Calculations on a (100)-oriented surface of Si3Ge2Sn (I-4m2) (hydrogen-terminated film, 4.0 Å thick) with MACE-MPA-0 (machine-learned potential) yield a surface energy relative to the bulk and H2 molecules of 0.101 J/m².

Calculations on the (010) surface of Sn2GeSi (Ama2) (12.1 Å film, hydrogen-capped) with DFT-PBEsol (remark: doubtful: the cell's symmetry or starting geometry may have kept it from a lower structure) yield a surface energy relative to the bulk and H2 molecules of 0.474 J/m².

With DFT-r2SCAN, we obtain for a (001)-oriented surface of silicon (C2/m) (hydrogen-terminated film, 12.5 Å thick) a surface energy relative to the bulk and H2 molecules of 0.114 J/m².

Calculations on the (001) surface of SnGe (Pmma) (6.2 Å film, hydrogen-capped) with optPBE-vdW (remark: doubtful: it includes the strain energy of another functional's geometry) yield a surface energy relative to the bulk and H2 molecules of 0.962 J/m².

With DFT-PBEsol, we obtain for the (100) surface of Sn2SiGe3 (I-4m2) (4.2 Å film, hydrogen-capped) a surface energy relative to the bulk and H2 molecules of 0.327 J/m².

With DFT-PBEsol, we obtain for a (100)-oriented surface of Ge5Si (C2/m) (hydrogen-terminated film, 11.9 Å thick) a surface energy relative to the bulk and H2 molecules of 0.316 J/m².

With DFT (LDA), we obtain for a (11-20)-oriented surface of ordered Sn0.25Ge0.75 (R3m) (hydrogen-terminated film, 4.2 Å thick) a surface energy relative to the bulk and H2 molecules of 0.191 J/m².

With DFT-r2SCAN, we obtain for the (010) surface of Sn3GeSi2 (Cm) (8.5 Å film, hydrogen-capped) a surface energy relative to the bulk and H2 molecules of 0.266 J/m².

Calculations on a (100)-oriented surface of Ge3Si2C (I-4m2) (hydrogen-terminated film, 5.5 Å thick) with DFT (LDA) (remark: doubtful: it includes the strain energy of another functional's geometry) yield a surface energy relative to the bulk and H2 molecules of -0.212 J/m².

With DFT-PBEsol, we obtain for a (010)-oriented surface of GeSi5 (P2_1/m) (hydrogen-terminated film, 7.7 Å thick) a surface energy relative to the bulk and H2 molecules of 0.195 J/m².

Calculations on the (001) surface of GeSi3 (Pmmn) (16.4 Å film, hydrogen-capped) with DFT-PBEsol (remark: doubtful: the cell's symmetry or starting geometry may have kept it from a lower structure) yield a surface energy relative to the bulk and H2 molecules of 0.563 J/m².

Calculations on a (100)-oriented surface of Sn2Si5 (C2/m) (hydrogen-terminated film, 16.4 Å thick) with DFT-r2SCAN yield a surface energy relative to the bulk and H2 molecules of 0.392 J/m².